Calculated properties

At the LDA level, rhombohedral KLi2Sb (R3m, no. 160) shows a formation energy of -0.59 eV atom⁻¹.
According to r²SCAN+SOC, rhombohedral V2RhC (R3m, no. 160) has a formation energy of -0.56 eV atom⁻¹.
According to MACE-MPA-0 (machine-learned potential), tetragonal Cu5InAl4 (P4/mmm, no. 123) (remark: doubtful: it relaxed to a cell whose proportions differ from the given one's by over 8%) has a formation energy of -0.10 eV atom⁻¹.
According to r2SCAN, Cd2GaPN4 (Pmn21) has a formation energy of -0.31 eV atom⁻¹.
According to LDA, orthorhombic SnGe2O6 (Ima2, no. 46) (remark: doubtful: it includes the strain energy of another functional's geometry) has a formation energy of -1.81 eV atom⁻¹.
At the BLYP level, orthorhombic Ca2MnO3 (Immm, no. 71) shows a formation energy of -2.70 eV atom⁻¹.
At the optB88-vdW level, orthorhombic MgCd3As8 (C222, no. 21) (remark: doubtful: it includes the strain energy of another functional's geometry) shows a formation energy of -0.12 eV atom⁻¹.
According to r²SCAN+SOC, Ba4Pt2ZnCuSb4 (Imm2) (remark: doubtful: it includes the strain energy of another functional's geometry) has a formation energy of -0.99 eV atom⁻¹.
At the PBEsol level, Ti2NbAl5 (Pmm2) shows a formation energy of -0.39 eV atom⁻¹.
According to PBEsol, orthorhombic MnAu5 (Cmmm, no. 65) has a formation energy of -0.02 eV atom⁻¹.
According to PET-MAD-S 1.6+D3(BJ) (machine-learned potential), rhombohedral CdZn6S7 (R3m, no. 160) has a formation energy of -1.02 eV atom⁻¹.
According to HSE06, orthorhombic Hf6W3Pd2Au (Cmmm, no. 65) has a formation energy of -0.32 eV atom⁻¹.
At the r2SCAN level, orthorhombic Tl3NbO4 (Imm2, no. 44) shows a formation energy of -1.72 eV atom⁻¹.
At the PET-OMAD-S (machine-learned potential) level, tetragonal PtPdSi4 (P4/mmm, no. 123) shows a formation energy of -0.39 eV atom⁻¹.
At the MS-B86bl level, In2CuSn (Pm) (remark: doubtful: it includes the strain energy of another functional's geometry) shows a formation energy of 0.05 eV atom⁻¹.
According to PBEsol, Ti3MoAl4 (C2/m) has a formation energy of -0.37 eV atom⁻¹.
At the r²SCAN+D3(BJ) level, RbCaSbBr6 (P312) (remark: doubtful: it includes the strain energy of another functional's geometry) shows a formation energy of -1.71 eV atom⁻¹.
According to PBEsol+D3(BJ), orthorhombic Au2SnGeTe4 (Fmm2, no. 42) (remark: doubtful: it includes the strain energy of another functional's geometry) has a formation energy of 0.11 eV atom⁻¹.
At the HSE06 level, Sc2TeSe (P-6m2) (remark: doubtful: it includes the strain energy of another functional's geometry) shows a formation energy of -1.51 eV atom⁻¹.
At the rVV10 level, monoclinic PoTeSe4 (P2/m, no. 10) shows a formation energy of -0.04 eV atom⁻¹.
According to PET-OMat-S+D3(BJ) (machine-learned potential), Ti2Hf5C7 (R3m) has a formation energy of -0.31 eV atom⁻¹.
At the RPA@r²SCAN level, Sr2SH2 (P-3m1) shows a formation energy of -1.39 eV atom⁻¹.
At the MS2 level, tetragonal NbPt4 (I4/m, no. 87) (remark: doubtful: it includes the strain energy of another functional's geometry) shows a formation energy of -0.54 eV atom⁻¹.
According to PET-OMat-S (machine-learned potential), tetragonal LaPd4Zn2 (I4/mmm, no. 139) has a formation energy of -0.65 eV atom⁻¹.
At the SevenNet-l3i5 (machine-learned potential) level, tetragonal HgZnGe2Bi4 (I-4, no. 82) shows a formation energy of 0.15 eV atom⁻¹.
According to HSE06, monoclinic ZrVC (P21/m, no. 11) has a formation energy of -0.53 eV atom⁻¹.
At the SevenNet-0 (machine-learned potential) level, hexagonal Sr3BPO3 (P63/mmc, no. 194) shows a formation energy of -2.34 eV atom⁻¹.
At the PBEsol level, WCrB2 (Amm2) shows a formation energy of -0.49 eV atom⁻¹.
According to LDA, orthorhombic YTaN2O (Pmc21, no. 26) (remark: doubtful: it includes the strain energy of another functional's geometry) has a formation energy of -2.30 eV atom⁻¹.
At the SG4 level, trigonal In2AlNAs2 (P3m1, no. 156) shows a formation energy of 0.01 eV atom⁻¹.
According to PBEsol, monoclinic Pb2ZnSnSe4 (P2/m, no. 10) has a formation energy of -0.43 eV atom⁻¹.
At the SCAN level, orthorhombic MgZnHg2SeTe3 (Pmm2, no. 25) (remark: doubtful: it includes the strain energy of another functional's geometry) shows a formation energy of -0.47 eV atom⁻¹.